| crystal | space group | system | method | remark | result |
|---|---|---|---|---|---|
| TiMo4Al | C2/m, No. 12 | ε_[001] = +0.75%, uniaxial | PET-OMat-S (machine-learned potential) | - | ΔE vs. the undeformed cell 0.617 meV/atom; uniaxial stress (+ tensile, − compressive) 1.677 GPa |
| MgCd2Zn3S6 | P3m1 | -1% biaxial strain in the (11-20) plane | PET-OMAD-S+D3(BJ) (machine-learned potential) | - | ΔE vs. the undeformed cell 1.465 meV/atom; mean in-plane normal stress in the tension-positive convention -1.119 GPa |
| Ti5Co4Ag | P4/mmm, No. 123 | ε_[110] = +0.5%, uniaxial | EAM (force field) | doubtful: it relaxed to a cell whose proportions differ from the given one's by over 8% | ΔE vs. the undeformed cell 0.069 meV/atom; uniaxial stress (+ tensile, − compressive) 0.298 GPa |
| Sc2CoRh3Sn2 | Fmmm, No. 69 | uniaxially strained by +3% along [100], zero transverse strain | r2SCAN | doubtful | ΔE vs. the undeformed cell 9.100 meV/atom |
| MgV2P2O10 | C2/m | +1% uniaxial strain along [010] | PET-OMat-S (machine-learned potential) | - | ΔE vs. the undeformed cell 0.931 meV/atom; uniaxial stress (+ tensile, − compressive) 2.385 GPa |
| LiO2Br | P42/ncm, No. 138 | +2.4% (001) biaxial strain | rev-vdW-DF2 | - | ΔE vs. the undeformed cell 1.957 meV/atom; mean in-plane normal stress in the tension-positive convention 1.036 GPa |
| zinc-blende SiSn | - | -0.75% (111) biaxial strain | PET-OMat-S (machine-learned potential) | - | ΔE vs. the undeformed cell 1.192 meV/atom; mean in-plane normal stress in the tension-positive convention -0.943 GPa |
| LiBa4Bi3O12 | Im-3m, No. 229 | ε_[111] = -2%, uniaxial | r2SCAN | - | ΔE vs. the undeformed cell 3.251 meV/atom; uniaxial stress (+ tensile, − compressive) -3.242 GPa |
| In2Ga3P5 | Imm2, No. 44 | +1.6% (100) biaxial strain | GFN1-xTB (tight binding) | - | ΔE vs. the undeformed cell 5.206 meV/atom; mean in-plane normal stress in the tension-positive convention 2.195 GPa |
| Ti3Cu4 | I4/mmm, No. 139 | ε_[110] = -0.75%, uniaxial | EAM (force field) | doubtful: it relaxed to a cell whose proportions differ from the given one's by over 8% | ΔE vs. the undeformed cell 0.253 meV/atom; uniaxial stress (+ tensile, − compressive) -0.764 GPa |
| monoclinic benzene (C6H6) | P21/c, No. 14 | -3% (001) biaxial strain | r²SCAN+D3(BJ)-ATM | - | ΔE vs. the undeformed cell 0.684 meV/atom; mean in-plane normal stress in the tension-positive convention -0.424 GPa |
| Rb3NbO4 | I-42m, No. 121 | +4.5% biaxial strain parallel to (100), zero out-of-plane strain | r2SCAN | - | ΔE vs. the undeformed cell 17.64 meV/atom; mean in-plane normal stress in the tension-positive convention 2.473 GPa |
| Mo2Ru3 | P3m1, No. 156 | ε_[0001] = +0.75%, uniaxial | PET-OMAD-S (machine-learned potential) | - | ΔE vs. the undeformed cell 0.967 meV/atom; uniaxial stress (+ tensile, − compressive) 2.946 GPa |
| zinc-blende SiGe | - | ε_[001] = -1%, uniaxial | PET-OMat-S (machine-learned potential) | - | ΔE vs. the undeformed cell 0.621 meV/atom; uniaxial stress (+ tensile, − compressive) -0.951 GPa |
| TaCo6Cu | P4/mmm, No. 123 | uniaxially strained by +3% along [001], zero transverse strain | MACE-MPA-0 (machine-learned potential) | - | ΔE vs. the undeformed cell 8.232 meV/atom; uniaxial stress (+ tensile, − compressive) 7.782 GPa |
| Ca4Ni4Al | C2/m, No. 12 | +1.5% (010) biaxial strain | r²SCAN+rVV10 | - | ΔE vs. the undeformed cell 3.032 meV/atom; mean in-plane normal stress in the tension-positive convention 1.534 GPa |
| SrZn2Sb2 | P-3m1 | +1.2% uniaxial strain along [1-100] | PET-MAD-S 1.6 (machine-learned potential) | - | ΔE vs. the undeformed cell 0.879 meV/atom; uniaxial stress (+ tensile, − compressive) 0.875 GPa |
| double perovskite LiLa2RuO6 | - | ε_[100] = -2%, uniaxial | PET-OMat-S+D3(BJ) (machine-learned potential) | - | ΔE vs. the undeformed cell 1.912 meV/atom; uniaxial stress (+ tensile, − compressive) -2.451 GPa |
| Pt3Ni | P4/mmm, No. 123 | ε_[001] = +0.8%, uniaxial | EAM (force field) | - | ΔE vs. the undeformed cell 0.267 meV/atom; uniaxial stress (+ tensile, − compressive) 0.766 GPa |
| AgGaP2Se6 | P-31c | +0.5% biaxial strain in the (0001) plane | rev-vdW-DF2 | - | ΔE vs. the undeformed cell 0.370 meV/atom; mean in-plane normal stress in the tension-positive convention 0.569 GPa |
| modified spinel zinc orthosilicate | - | +3% biaxial strain parallel to (001), zero out-of-plane strain | r2SCAN | - | ΔE vs. the undeformed cell 22.78 meV/atom; mean in-plane normal stress in the tension-positive convention 11.40 GPa |
| MoRh3Al2 | P4/mmm, No. 123 | ε_[001] = -1.5%, uniaxial | PBEsol | - | ΔE vs. the undeformed cell 2.470 meV/atom; uniaxial stress (+ tensile, − compressive) -3.936 GPa |
| Ag6Cu | C2/m, No. 12 | applied [100]–[010] shear of +3.6% | EAM (force field) | - | ΔE vs. the undeformed cell 3.088 meV/atom; tangential stress 1.695 GPa |
| Ag3AsO4 (silver orthoarsenate) | R3c, No. 161 | ε_[11-20] = -0.5%, uniaxial | HSE06 | doubtful | ΔE vs. the undeformed cell 0.058 meV/atom; uniaxial stress (+ tensile, − compressive) -0.213 GPa |
| Hg3Mg5S7Se | P3m1, No. 156 | -1% (0001) biaxial strain | SevenNet-l3i5 (machine-learned potential) | - | ΔE vs. the undeformed cell 1.391 meV/atom; mean in-plane normal stress in the tension-positive convention -0.896 GPa |
| Pd2Co3Pt2Ni | I-4m2 | +1.5% biaxial strain in the (100) plane, other dimensions held | r2SCAN | doubtful | ΔE vs. the undeformed cell 6.694 meV/atom |
| stannite Cu2HgGeS4 | I-42m, No. 121 | ε_[100] = -1%, uniaxial | r²SCAN+D3(BJ)+SOC | - | ΔE vs. the undeformed cell 0.303 meV/atom; uniaxial stress (+ tensile, − compressive) -0.494 GPa |
| AlIn2GaP3Sb | Pm, No. 6 | -0.8% (001) biaxial strain | PBEsol | - | ΔE vs. the undeformed cell 1.483 meV/atom; mean in-plane normal stress in the tension-positive convention -1.165 GPa |
| NbV2P | Cmcm, No. 63 | -3% (001) biaxial strain | PET-OMat-S (machine-learned potential) | - | ΔE vs. the undeformed cell 28.45 meV/atom; mean in-plane normal stress in the tension-positive convention -11.41 GPa |
| Cd3SnTe4 | Pm-3m, No. 221 | applied [110]–[001] shear of +1.5% | CHGNet 0.3.0 (machine-learned potential) | - | ΔE vs. the undeformed cell 0.146 meV/atom; tangential stress 0.097 GPa |
| Mg2Mo4NiRh5 | I4/mmm, No. 139 | -2% (001) biaxial strain | PBEsol | doubtful | ΔE vs. the undeformed cell 14.13 meV/atom |
| CsTlTaCl6 | P3m1, No. 156 | +1.5% (0001) biaxial strain | MACE-MPA-0 (machine-learned potential) | doubtful: it relaxed to a cell whose proportions differ from the given one's by over 8% | ΔE vs. the undeformed cell 1.549 meV/atom; mean in-plane normal stress in the tension-positive convention 0.462 GPa |